DFT results

crystal & space group & system & experimental value & theory & result \\
\hline
rhombohedral N$_{5}$Ti$_{8}$ & R-3m, no. 166 & - & - & DFT-r2SCAN & bulk modulus K 212 GPa \\
Ca3Pd6Bi5 & Immm & (123) surface & - & DFT-r2SCAN & workfunction 3.92 eV \\
monoclinic Cu$_{2}$NiO$_{5}$Si & C2/m, no. 12 & - & - & r²SCAN+U & average volume per atom 11.3 Å³ per atom \\
trigonal Ca$_{3}$N$_{2}$ & P-3m1, no. 164 & - & - & AFQMC on cohesion (against r²SCAN) & AFQMC correction to the cohesive energy -0.27 eV/atom \\
monoclinic MoO$_{2}$Sc & C2/c, no. 15 & - & - & r²SCAN+U+rVV10 & average volume per atom 13.8 Å³ per atom \\
hexagonal CaGeZn & P-6m2, no. 187 & - & - & DFT-r2SCAN & average volume per atom 21.8 Å³ per atom \\
tetragonal Au$_{2}$InRh & P4/mmm, no. 123 & - & - & DFT-HSE06 & bulk modulus K at the HSE06 level 158 GPa; modulus of rigidity from HSE06 58 GPa; E (HSE06) 154 GPa \\
clinoenstatite-type GeMgO$_{3}$ & - & - & - & DFT-r2SCAN & modulus of rigidity (G) 74 GPa; modulus of elasticity 186 GPa \\
(10-10) 8H-CSi surface & - & - & CSi (hexagonal, P63mc): mean surface energy 3 J/m² & DFT-r2SCAN & surface energy γ 3.79 J m⁻² \\
monoclinic Al$_{3}$Cr$_{3}$Li$_{4}$O$_{16}$Sb$_{2}$ & Cm, no. 8 & - & - & r²SCAN+U & average volume per atom 9.7 Å³ per atom \\
cubic CTh$_{2}$ & Fd-3m, no. 227 & no spin & - & DFT-r2SCAN & density ρ 10.45 g/cm³; cohesive energy of the solid 6.75 eV/atom; DOS(E$_{F}$) 0.988 per eV per atom \\
(103) tetragonal Rh$_{2}$ScSi$_{2}$ surface & I4/mmm, no. 139 & - & - & DFT-r2SCAN & workfunction 4.50 eV \\
CdBeS2 & I-42d & - & - & r²SCAN+rVV10 & ΔH$_{f}$ -0.98 eV/atom \\
rhombohedral FLa$_{2}$N & R-3m, no. 166 & - & - & DFT-r2SCAN & density ρ 7.04 g/cm³; energy relative to competing phases 60 meV/atom; cohesive energy of the solid 5.66 eV/atom; DOS(E$_{F}$) 0.31 per eV per atom \\
monoclinic In$_{2}$O$_{5}$P & C2/m, no. 12 & - & - & DFT-r2SCAN & ΔH$_{f}$ -2.04 eV/atom \\
rhombohedral Ca$_{2}$HP & R-3m, no. 166 & - & - & DFT-r2SCAN & ΔH$_{f}$ -0.97 eV/atom \\
NaLi2Cu(CO3)(PO4) & P21/m & - & - & r²SCAN+U & average volume per atom 10.4 Å³ per atom \\
Ba5Bi2Te2S6 & P-3m1 & - & - & r²SCAN+rVV10 & modulus of rigidity (G) 22 GPa; modulus of elasticity 55 GPa \\
(111) tetragonal AgPt$_{5}$Si surface & P4/mmm, no. 123 & - & - & DFT-r2SCAN & surface energy γ 1.58 J m⁻² \\
tetragonal Li$_{6}$O$_{7}$Si$_{2}$ & P-42$_{1}$m, no. 113 & - & - & the RPA on formation and cohesion (on r²SCAN's orbitals) & atomisation energy per atom within the random phase approximation (RPA) 4.98 eV/atom; E$_{f}$ (RPA) -2.66 eV/atom \\
(112) orthorhombic CoTi$_{5}$ surface & Cmcm, no. 63 & no spin & - & DFT-r2SCAN & surface energy γ 2.05 J m⁻² \\
orthorhombic SnTi$_{3}$ & Cmcm, no. 63 & - & SnTi3 (P63/mmc): density 6 g/cm³ & DFT-r2SCAN & density ρ 6.03 g/cm³; energy relative to competing phases 5 meV/atom; cohesive energy of the solid 4.67 eV/atom; DOS(E$_{F}$) 0.71 per eV per atom \\
CaIn3 & Pm-3m & (110) surface & - & DFT-r2SCAN & workfunction 3.75 eV \\
orthorhombic B$_{4}$HoMo & Pbam, no. 55 & - & - & a photovoltaic cell's simulation (drift-diffusion, with HSE06's gap and AMSET on r²SCAN's bands) & η$_{PV}$ (638 nm laser illumination) 1.8 %; fill factor (FF) under a 638 nm laser 40 %; short-circuit current density J$_{sc}$ normalized to laser irradiance at 638 nm 515 mA/W; Voc (638 nm laser) 0.09 V \\
tetragonal BLiO$_{4}$Si & I-4, no. 82 & compare: elements & - & DFT (LDA) & LDA-calculated energy gap 6.68 eV \\
hexagonal Ca$_{4}$Na$_{3}$O$_{15}$P$_{3}$Te & P6$_{3}$, no. 173 & - & - & diffusion Monte Carlo on cohesion (with LDA's fixed nodes) & DMC cohesive energy 5.23 eV/atom \\
(0001) hexagonal Co$_{3}$N surface & P6$_{3}$22, no. 182 & - & - & DFT-r2SCAN & surface energy γ 1.82 J m⁻² \\
LiScO2 & I41/amd & (100) surface & - & DFT-r2SCAN & surface energy γ 1.05 J m⁻² \\
(221) gamma′-AlNi$_{3}$ surface & - & - & - & DFT-r2SCAN & surface energy γ 2.38 J m⁻² \\
trigonal Ca$_{2}$P$_{2}$Sr & P-3m1, no. 164 & - & - & DFT-r2SCAN & bulk modulus K 44 GPa \\
(001) tetragonal Ge$_{2}$Pd$_{2}$Sr surface & I4/mmm, no. 139 & - & - & DFT-r2SCAN & surface energy γ 0.97 J m⁻² \\
cubic O$_{4}$Sc$_{2}$Zn & Fd-3m, no. 227 & - & - & evGW0 & calculated band-gap energy 5.98 eV \\